Simulation summary

Within HSE06 hybrid DFT, BaMgO2 (space group P4/nmm) (at 16 GPa) is found to have an a of 3.788 Å, a lattice parameter c of 7.399 Å, a calculated density of 6.057 g cm⁻³, an average nearest-neighbor distance ⟨dNN⟩ of 2.094 Å, a minimum distance from Mg to its nearest neighbors of 1.952 Å and a maximum distance from Mg to its first-shell neighbors of 1.986 Å. Hf2ZrTi3Nb3Ga3 (space group Cmm2) was studied in r2SCAN meta-GGA, where its average DOS within approximately ±0.4 eV of the Fermi level equals 1.012 states/eV per atom, its Γ-point frequency of the computational cell's topmost phonon branch equals 243.4 cm⁻¹ and its mixing energy relative to HfTiNbGa and ZrTiNbGa in the P4mm structure equals 0.268 meV per atom. Within r2SCAN meta-GGA, La2ZnHfO6 (space group R-3, #148) (remark: doubtful: two programs disagree under PBEsol) is found to have a me* of 2.38 m0. RbAcTe2 (space group P63/mmc) was studied in PET-MAD-S 1.6 (machine-learned potential), where its V/N equals 43.2 Å3/atom.